First-principles data

[r2SCAN+rVV10] H-passivated Si(100)-2×1 with each dimer atom bonded to one H, reaction Si-H* + MoCl5 → Si-MoCl4* + HCl at a full inhibitor layer of butylphosphonic acid (bound by BuPO3H2 + H* → PC4H10O3* + H2; 5.1 per nm²), lateral cell area: 1.18 nm² (remark: not checked against measurements; a surface atom is drawn up, over an unknown barrier; from a constrained structure, not a true saddle; its electronic state is in doubt; other bonds change too): ΔE‡ relative to the separated reactants = 3.41 eV, transition-state energy relative to the adsorbed state = 4.05 eV, shift of the transition-state energy by the inhibitor, inhibited less uninhibited surface, each at its best site = 3.39 eV
[ωB97X-D3(BJ)] gaseous MgCl(NEt2)⁺, doublet, cation of: chloro(diethylamido)magnesium: Hirshfeld charge on Mg = 0.74 e, Hirshfeld charge on Cl = -0.30 e, Hirshfeld charge of the diethylamido group = 0.56 e, spin population (Hirshfeld) of the magnesium atom = 0.04, spin population (Hirshfeld) of the chlorine atom = 0.00, Hirshfeld spin population of the diethylamido group = 0.96
[scalar-relativistic PBE0] pair of neutral Ti and Pt atoms in vacuum, lowest electronic state found, relative to the separated-atom limit (remark: not checked against measurements): interaction energy at a separation of 0.3 Å = 9612.1 eV, interaction energy at a separation of 0.35 Å = 6428.6 eV, interaction energy at a separation of 0.4 Å = 4399.4 eV, interaction energy at a separation of 0.45 Å = 3089.1 eV, interaction energy at a separation of 0.5 Å = 2229.0 eV, interaction energy at a separation of 0.6 Å = 1232.9 eV
[r²SCAN] amorphous In-Ga-Zn-O (In:Ga:Zn = 1:3:6), O atom (bonded to 2 Ga and 1 Zn; 2.63 Å from the defect) at an O vacancy holding one H (charge -1; as H on metal; the missing O was bonded to 2 Ga and 2 Zn; nearest metals Ga at 1.8 Å, Ga at 2.2 Å, Zn at 2.4 Å, Zn at 2.6 Å and Zn at 2.9 Å) (remark: such values missed their lab check; a learned potential made the glass; metals trap two of the electrons, and in HSE06 such forms are almost never as stable as charge +1): NQCC C_Q for ¹⁷O = 4.52 MHz, asymmetry parameter of the nuclear quadrupole interaction = 0.47